DFT results

nitrogen vacancy (V_N) close to the interface between amorphous Al2O3 and amorphous Si3N4, 4.1 Å deep in the a-Si3N4 layer measured from interface 2, bonded to 2 Si
functional: TASK
remark: one site in one model; its rebonding leaves an atom further out short of a bond; the same calculation in HSE06 missed its lab check
effective electron correlation energy, U_eff, of the defect in charge state +1: 2.49 eV

t-HfO2 (001) slab in vacuum (P42/nmc, 6 cation layers), top and bottom surfaces each with 1 HCl added per 25 Å², Miller indices of the 3.6 × 3.6 × 5.2 Å cell
functional: r²SCAN+rVV10
remark: not checked against measurements; the film left that phase as it relaxed, and what it became depends on the search
excess normal force per unit width per face along the 5.04 Å cell edge (positive in tension): -3.96 N/m

wurtzite GaN in P63mc, B on Ga's site next to Sc on Ga's site, charge +1, Cs symmetry, local vibrational mode: the 7th highest of 8, in a phonon gap
functional: r2SCAN
remark: its lab check passed, but had no case like this
harmonic frequency: 426 cm^-1
harmonic vibrational frequency with the defect's ¹¹B replaced by ¹⁰B: 430 cm^-1
harmonic vibrational frequency with one ¹⁴N atom 1.49 Å from the defect's B replaced by ¹⁵N: 421 cm^-1

Zr substituting for one Cu atom at a depth of 3.6 Å in Cu(100)
functional: r²SCAN+rVV10 on rescaled rev-vdW-DF2 geometries
remark: the same calculation in rev-vdW-DF2 missed its lab check on pure metals
substitutional formation energy E_form (Zr supplied by solid zirconium, Cu removed to solid copper): 0.62 eV
solute segregation energy (zero at the corresponding site 5.4 Å deep, negative where this site is more stable): 0.11 eV

ligand-exchange pathway from ScHCl2 + BH3 to ScH2Cl + BH2Cl in the gas phase
functional: collision-limit rate theory on PW6B95-D3(BJ)//ωB97X-D3(BJ)
remark: not checked against measurements; no saddle was found, and the real rate may be far lower; the pair may be trapped as a complex
log10 k_∞ at 100 °C (upper limit, k_∞ in cm³ molecule⁻¹ s⁻¹): -26.6
log10 k_∞ at 200 °C (upper limit, k_∞ in cm³ molecule⁻¹ s⁻¹): -22.8
log10 k_∞ at 300 °C (upper limit, k_∞ in cm³ molecule⁻¹ s⁻¹): -20.3
log10 k_∞ at 400 °C (upper limit, k_∞ in cm³ molecule⁻¹ s⁻¹): -18.5

copper(I) oxide in Pn-3m, defect pair of Zn on the Cu site and an O monovacancy, most stable configuration of each charge state
functional: HSE06
remark: the supercell may bias an open shell's anisotropy; not checked against measurements
lower bound over defect orientations of the formation energy change per unit tensile biaxial strain in the (001) plane, defect charge 0: 28 meV/%
(dE_f/dε_∥)_max over orientations, (001) biaxial strain, tension positive, q = 0: 30 meV/%
dE_f/dε for uniaxial stress ∥ [110] (ε > 0 in tension, q = 0, min. over orientations): 5 meV/%
dE_f/dε for uniaxial stress ∥ [110] (ε > 0 in tension, q = 0, max. over orientations): 15 meV/%

hexagonal La2O3 in P-3m1, Hf on La's site next to interstitial O, charge 0, spin 1/2, about Cs symmetry, nucleus: La with 7 O at 2.33 to 2.92 Å, 5.27 Å from the atom with the most spin
functional: HSE06
remark: this charge is never the stable one; the isotropic part lacks core polarization
smallest-magnitude principal value of the ¹³⁹La hyperfine tensor: -4.88 MHz
principal ¹³⁹La hyperfine coupling of second-largest magnitude: -6.37 MHz
largest-magnitude principal value of the ¹³⁹La hyperfine tensor: -6.57 MHz

amorphous indium gallium zinc oxide with an atomic ratio of In:Ga:Zn = 3:1:1, O atom (bonded to 4 Zn; 3.77 Å from the defect) at interstitial H (charge -1; as a hydroxyl; nearest metals In at 2.3 Å, Zn at 2.3 Å, Zn at 2.6 Å, In at 2.7 Å and In at 2.8 Å)
functional: r2SCAN
remark: not checked against measurements; a learned potential made the glass; it may ionize in a larger cell; metals trap two of the electrons, and in HSE06 such forms are almost never as stable as charge +1; without the cell's charged background, about 0.2 eV higher per unit of positive charge; with the core hole its sign may differ
initial-state ΔBE(O 1s) vs. the O mean in the defect-free film: 0.69 eV
initial-state O 1s core-level binding energy shift relative to the same atom in the defect-free structure: 0.32 eV

isolated slab with 6 metal-atom layers built from bulk antipolar Pbca Hf0.5Zr0.5O2 in the (001) orientation, indexed with a = 10.0 Å, b = 5.2 Å, c = 5.1 Å, alternating Hf/Zr planes, +1.5% in-plane biaxial strain, unpassivated
functional: r²SCAN+rVV10
remark: not checked against measurements; it may have no barrier to the lower form; only metastable
surface stress f_xx (x along the 5.32 Å cell edge, tensile > 0): 0.20 N/m
in-plane surface stress normal to the 5.32 Å lattice vector (positive = tensile): -3.23 N/m
absolute shear surface stress along the 5.32 Å lattice vector: 0.01 N/m

amorphous indium gallium zinc oxide with an atomic ratio of In:Ga:Zn = 2:3:1, Ga atom (with a share of the trapped electrons; neighbours O at 1.88, 1.91 and 1.95 Å; nearest metal In at 2.65 Å; 1.81 Å from the defect) at an O vacancy (charge 0; the missing O was bonded to 1 In and 2 Ga; nearest metals In at 1.3 Å, Ga at 1.8 Å, Ga at 2.4 Å, In at 3.3 Å and Zn at 3.5 Å)
functional: LAK on r²SCAN geometries
remark: such values missed their lab check; a learned potential made the glass
⁷¹Ga quadrupolar coupling constant C_Q: -21.3 MHz
asymmetry parameter η of the electric field gradient tensor: 0.24

bare (10-10) face of AlN, F atom (bonded to Al of the surface; one of 2 alike) of reacted XeF2 (split into Xe (on Al) and 2 × F (on Al)), 1.08 nm⁻² coverage
functional: r²SCAN on r²SCAN+rVV10 geometries
remark: other products may be lower
atoms-in-molecules (AIM) charge on F in the ground state: -0.86 e
Bader charge on F in the core-hole state, including the charge of the hole: -0.01 e
change in adsorbate Bader electron population from the ground state to the core-hole state (overestimates electron transfer): 0.12
CLS_max − CLS_min for F 1s over like atoms (initial state): 0.07 eV

magnesia, defect pair of Ti on the Mg site and an O monovacancy, charge +1, spin 1/2, about C2v symmetry, nucleus: O with 5 Mg at 2.11 to 2.12 Å and 1 Ti at 2.13 Å, 2.13 Å from the atom with the most spin
functional: HSE06
remark: the sign means little, as η is near 1
electric quadrupole interaction constant eQV_zz/h of O-17: 0.73 MHz
η_Q: 0.97

amorphous In-Ga-Zn oxide (In:Ga:Zn = 1:4:1), O atom (bonded to 3 Ga and 1 Zn at 1.93 to 2.05 Å), defect-free, quenched sample 7
functional: LAK on r²SCAN geometries
remark: such values missed their lab check; a learned potential made the glass; the sign means little, as η is near 1
C_Q (e²qQ/h) of ¹⁷O: -1.11 MHz

palladium in place of an tantalum atom in amorphous TaC, averaged over the different sites
functional: PBEsol on r²SCAN geometries
remark: not checked against measurements; a learned potential made the glass
site-substitution energy against elemental bulk Pd and Ta: 2.18 eV

Al7BN8 in Cm, Bi on the Al site, alloy with ordered site occupancy, 4b crystallographic site with 4 adjacent nitrogen atoms, 1.88 Å away on average
functional: HSE06
remark: spin-orbit coupling matters here, and is left out; the host's gap may be too narrow
(2+/1+) thermodynamic transition level above the valence band edge: 1.72 eV
(2+/1+) thermodynamic transition level below the conduction band edge: 3.33 eV
(1+/0) thermodynamic transition level above the valence band edge: 1.99 eV
donor ionization energy (1+/0): 3.05 eV

3R-molybdenum disulphide in R3m, Er on the Mo site, optimal growth conditions for doping, Er at -5.88 eV and Mo at -2.91 eV on a chemical-potential scale where the pure elements are 0
functional: r²SCAN+rVV10 with HSE06 band edges
remark: an unsure finite-size correction; the guest's 4f shell is frozen; not checked against measurements
formation energy at the VBM for charge state -3: 6.05 eV

amorphous indium-gallium oxide (3:1 In:Ga), In atom (bonded to 6 O; 3.67 Å from the defect) at an O vacancy with one H 3.6 Å away (charge -1; as H on metal; the missing O was bonded to 3 In and 1 Ga; the metals nearest to the vacant site are Ga at 1.3 Å, In at 1.7 Å, In at 2.6 Å, In at 2.6 Å and In at 3.7 Å)
functional: r2SCAN
remark: such values missed their lab check, which had only other elements; a learned potential made the glass; metals trap two of the electrons, and in HSE06 such forms are almost never as stable as charge +1; the sign means little, as η is near 1
C_Q (e²qQ/h) of ¹¹⁵In: 152 MHz
asymmetry parameter η of the electric field gradient tensor: 0.94

silicon, defect pair of Al at a substitutional site and the C interstitial, spin magnetic moments of 1 and 0 μB in charge states 0 and -1, respectively, metastable in charge state 0
functional: HSE06
mass-weighted lattice relaxation ΔQ between the 0 and -1 charge states: 0.94 amu^½ Å
largest atom displacement on changing charge state, 0/-1: 0.10 Å

PF3-precovered Ru(0001) (2.9 PF3 per nm²) with adsorbed CH3CHOH, A = 1.02 nm²
functional: optB88-vdW//rev-vdW-DF2
remark: the same calculation in rev-vdW-DF2 missed its lab check on clean surfaces
formation energy (gas-phase references: CH4, H2O, H2): 1.12 eV
adsorption energy penalty vs. the clean surface (positive = weaker binding): -0.14 eV

MgZnO2 in space group Pmc2₁ doped to 1.3×10²¹ cm⁻³ with In on the Zn sublattice (6.25% of sites), chemically ordered alloy, periodic neutral impurities, r2SCAN lattice of the undoped host
functional: r2SCAN
remark: not checked against measurements
change in the Fermi level's height above the CBM on including SOC (rigid bands of the undoped host filled with as many electrons): 0.000 eV

protolytic elimination of CH4 from SiH(CH3)(OCH3)2 + CH3OH to form SiH(OCH3)3 in the gas phase
functional: ωB97X-D3(BJ)
activation entropy at 298 K and 1 bar relative to the separated reactants on the singlet surface: -180.0 J/(mol K)
ΔZPE‡ (singlet, relative to separated reactants): -3.1 kJ/mol

an O vacancy holding one H in amorphous In-Ga-Zn oxide (In:Ga:Zn = 3:2:1)
functional: r2SCAN
remark: a learned potential made the glass; not checked against measurements; in r2SCAN it would probably ionise first at some sites
site-to-site spread (SD) of the lowest single-jump barrier, metal-site H to OH, q = +1: 0.28 eV

amorphous Si2N2O surface with 1.7 NH2/nm², 3.4 OH/nm² and 3.4 NH/nm², etch step (*O)SiF3 + HCl(g) → *OH + SiClF3(g) (HCl breaking the last Si-O back bond; once the site has reacted with 2 HF; the site also has a dative bond to *NH2), at the Si initially bonded to F at 1.64, 1.64 and 1.67 Å, N at 1.75 Å and O at 1.77 Å, breaking its 1.77 Å bond, 1.18 nm² cell
functional: RPBE//r²SCAN+rVV10
remark: r2SCAN+rVV10 missed its lab check on barriers; a higher saddle may lie on the way; its edge-sharing tetrahedra may be unusually reactive; one patch of a glass that a learned potential made; one site of one small amorphous model; the by-product is still bonded; the reference surface relaxed to a lower form; the surface is metastable, as it has a lower form
reverse barrier from the adsorbed products: 2.10 eV

monoclinic (P21/c) ZrO2 with Ge on 3.12% of the cation sites and Sn on 3.12% of the cation sites, stress-free, one quasi-random Zr30GeSnO64 cell
functional: PBEsol
remark: not checked against measurements
pseudocubic lattice parameter, shortest axis: 5.122 Å
intermediate pseudocubic lattice parameter: 5.179 Å
maximum pseudocubic lattice parameter: 5.319 Å